DFT results

Pd2Sn2Se5S (space group Cm) | r2SCAN+rVV10 | electron effective mass m*: 0.33 m₀
hexagonal Al3 Hf3 Si2 Zn1 (space group #189) | TPSS (remark: doubtful: it includes the strain energy of another functional's geometry) | formation enthalpy: -0.48 eV per atom
ZrWSi (space group P-62m) | DFT-PBEsol | electronic DOS in a window of about ±0.2 eV centered on the Fermi energy: 0.984 states/eV per atom
hexagonal Cu4 La1 Pt1 (space group #187), using the SrPtCu$_4$ cell parameters | DFT-HSE06 | calculated band gap: 0.00 eV
cubic Hf1 O2 (space group #205) | DFT-PBEsol | lowest Γ-point phonon frequency excluding acoustic modes (imaginary reported as negative): -147.4 cm-1
tetragonal Ba1 Bi2 Mn2 (space group #139), at a pressure of 1 GPa | HISS | net spin moment: 0.00 μB/atom
orthorhombic Fe1 Si2 (space group #69) | DFT-HSE06 | calculated band gap: 0.00 eV [observed: Fe1 Si2 (β, Cmce): band gap = 0.85 eV (direct, approximate)]
hexagonal Mo2 Pt1 Re1 S8 (space group #187) | rVV10 | formation enthalpy: -0.52 eV per atom
orthorhombic Cl3 H2 (space group #43) | HSE06+D3(BJ) (remark: doubtful: it relaxed to a cell whose proportions differ from the given one's by over 8%) | calculated band gap: 0.00 eV
cubic Fe1 Pb1 Ru1 Zr1 (space group #216), using the ZrRuFeSn cell parameters | AM05 | electronic DOS in a window of about ±0.2 eV centered on the Fermi energy: 0.235 states/eV per atom | average band velocity magnitude at E$_F$: 2.323 10⁵ m/s | largest atomic spin magnetic moment: 0.000 Bohr magnetons
Sc3Al3P2O6 (space group C2/m) | r2SCAN+D3(BJ)-ATM | average high-frequency dielectric constant: 6.972 | n$_∞$ (orientational average): 2.640
rhombohedral ordered Mg$_{0.4}$Cd$_{0.6}$S$_{0.6}$Se$_{0.4}$ (space group #160) | DFT-PBEsol | atomic volume: 25.2 Å^3/atom
tetragonal ordered BaMg$_2$PSb$_{0.5}$As$_{0.5}$ (space group #107) | SevenNet-l3i5 (machine-learned potential) | bulk modulus B: 36 GPa
Zr2Ti2SiGe (space group Imma) | DFT-r2SCAN | electronic DOS in a window of about ±0.4 eV centered on the Fermi energy: 0.774 states/eV per atom | highest phonon frequency at q = 0 for the cell used in the calculation: 350.1 cm-1 | alloy formation enthalpy from the P4/nmm parent compounds ZrTiSi and ZrTiGe: 0.356 meV atom⁻¹
trigonal Mg2 Pd2 Sc1 (space group #164) | revTPSS | electronic DOS in a window of about ±0.2 eV centered on the Fermi energy: 0.556 states/eV per atom
RhAg2 (space group I4/mmm) | vdW-DF2 | net spin moment: 0.22 μB/atom
orthorhombic ordered MgS$_{0.2}$Se$_{0.8}$ (space group #71) | PBEsol+D3(BJ) (remark: doubtful: it includes the strain energy of another functional's geometry) | formation enthalpy: -1.42 eV per atom
Ca4AsPO (space group I4mm) | vdW-DF | formation enthalpy: -1.93 eV per atom
W3Te5Se (space group Cm) | r2SCAN+rVV10 | formation enthalpy: -0.16 eV per atom
monoclinic Co2 Fe3 Pd1 (space group #10) | SCAN+rVV10 | electronic DOS in a window of about ±0.4 eV centered on the Fermi energy: 0.664 states/eV per atom | spin polarization near the Fermi level: -63.63 % | largest atomic spin magnetic moment: 3.077 Bohr magnetons
SrFeCoSi2 (space group F222) | DFT-HSE06 | electronic DOS in a window of about ±0.4 eV centered on the Fermi energy: 0.301 states/eV per atom
hexagonal K3 P1 (space group #194), under biaxial strain of +1.2% in the (0001) plane | DFT-HSE06 | calculated smallest direct gap: 0.840 eV
rhombohedral S5 Se1 Sn3 (space group #146) | HSE06+D3(BJ) | atomic volume: 22.3 Å^3/atom
HfZrO (space group P3m1), +1.2% shear strain between [0001] and [1-100] | DFT (LDA) | calculated band gap: 0.00 eV
tetragonal C6 Hf1 Ta2 V3 (space group #99) | SCAN (remark: doubtful: it includes the strain energy of another functional's geometry) | formation enthalpy: -0.57 eV per atom
BaPbCdO2Br2 (space group Cm) | r2SCAN+rVV10 | hole effective mass (harmonic mean over directions): 2.190 m₀
monoclinic As1 Br4 Sb3 Te4 (space group #8) | SCAN+rVV10 | calculated smallest direct gap: 0.859 eV
tetragonal Ag1 Nb1 Zr1 (space group #107), using the HfZrAg cell parameters | DFT-PBEsol | in-plane ρλ product: 8.344 10⁻¹⁶ Ω m² | ρ$_{0λ}$ along c: 11.15 10⁻¹⁶ Ω m²
tetragonal Bi3 O2 S3 (space group #139), under biaxial strain of +1.6% in the (001) plane | HSE06+D3(BJ) | calculated band gap: 0.75 eV
monoclinic Al1 N3 Sc2 (space group #11) | DFT-r2SCAN (remark: without LO-TO splitting) | maximum zone-center phonon frequency (no LO-TO splitting): 725 cm-1
monoclinic ordered Al$_{0.5}$In$_{0.5}$NbO$_4$ (space group #8) | DFT-HSE06 | calculated band gap: 4.81 eV
rhombohedral C2 Cs2 Mg1 O6 (space group #166) | DFT-PBEsol (remark: doubtful: it relaxed to a cell whose proportions differ from the given one's by over 8%) | C$_{13}$: 17.06 GPa | C$_{33}$: 11.51 GPa | C$_{44}$: 13.52 GPa | ν$_H$: 0.243 | longitudinal wave speed c$_L$ in a polycrystal: 3.462 km/s | transverse wave speed c$_T$ in a polycrystalline solid: 2.017 km/s